{"formula": "monoclinic Na3PaU2Se6", "sg": "#12", "xc": "r2SCAN+rVV10", "average Bader volume of Na [Å³]": 9.4, "average Bader volume of Pa [Å³]": 22.3, "average Bader volume of U [Å³]": 22.6, "average Bader volume of Se [Å³]": 35.9}
{"formula": "monoclinic V2CoRhGe2", "sg": "#6", "xc": "r2SCAN", "heat of formation [eV atom⁻¹]": -0.41}
{"formula": "rhombohedral NaLi2CeI6", "sg": "#146", "xc": "r2SCAN+U shifted to the HSE06 gap", "absorption threshold for vertical transitions at α = 1 μm⁻¹ [eV]": 4.69, "theoretical absorption onset energy minus bandgap [eV]": 0.57, "absorption threshold for vertical transitions at α = 10 μm⁻¹ [eV]": 5.61, "optical absorption coefficient for vertical transitions at a wavelength of 589 nm [per μm]": 0.00, "ideal solar conversion efficiency of a 0.5 micron thick PV cell without phonon-assisted absorption [%]": 0.0}
{"formula": "orthorhombic SrEuMnSe3", "sg": "#63", "xc": "r2SCAN+rVV10", "EFG Vzz (Sr) [×10²¹ V/m²]": -3.50, "Sr-site field-gradient asymmetry parameter": 0.15, "magnitude of e²qQ/h at the Sr site [MHz]": 25.8, "highest Sr NQR frequency [MHz]": 4.29, "EFG Vzz (Eu) [×10²¹ V/m²]": 5.53, "Eu-site field-gradient asymmetry parameter": 0.35}
{"formula": "Y2SiB3", "sg": "Fmmm", "xc": "r2SCAN", "N_4d(EF) of Y in states/(eV·Y atom)": 0.51, "N_3p(EF) of Si in states/(eV·Si atom)": 0.082, "N_2p(EF) of B in states/(eV·B atom)": 0.097}
{"formula": "La2Pt2Ge", "sg": "Immm", "xc": "r2SCAN", "C11 [GPa]": 163, "C12 [GPa]": 68.5, "C13 [GPa]": 90.0, "C22 [GPa]": 169, "C23 [GPa]": 76.7, "C33 [GPa]": 147}
{"formula": "tetragonal WMo2O6", "sg": "#136", "xc": "r2SCAN+U", "bulk-to-shear modulus ratio": 2.79, "speed of longitudinal sound waves [km/s]": 6.65, "shear wave velocity [km/s]": 3.27, "average acoustic velocity [km/s]": 3.67, "Debye temperature (ΘD) [K]": 480, "κL,min [W/mK]": 1.4}
{"formula": "monoclinic Rb2Ga2Se3", "sg": "#12", "xc": "r2SCAN+rVV10", "average Bader volume of Rb [Å³]": 28.0, "average Bader volume of Ga [Å³]": 18.2, "average Bader volume of Se [Å³]": 37.9}
{"formula": "orthorhombic Y2RhCuGa4", "sg": "#38", "xc": "r2SCAN", "density of electronic states at εF [per eV per atom]": 0.38}
{"formula": "orthorhombic CaLa2Cu4Si4", "sg": "#71", "xc": "r2SCAN", "density of electronic states at εF [per eV per atom]": 0.40}
{"formula": "Sr2InSn6", "sg": "Immm", "xc": "r2SCAN", "heat of formation [eV atom⁻¹]": -0.31}
{"formula": "orthorhombic YCu5Al7", "sg": "#44", "xc": "r2SCAN", "imaginary dielectric function ε2 (interband only) at 0.5 eV": 75, "imaginary dielectric function ε2 (interband only) at 0.75 eV": 45, "imaginary dielectric function ε2 (interband only) at 1 eV": 32, "imaginary dielectric function ε2 (interband only) at 1.25 eV": 29, "imaginary dielectric function ε2 (interband only) at 1.5 eV": 30, "imaginary dielectric function ε2 (interband only) at 2 eV": 34}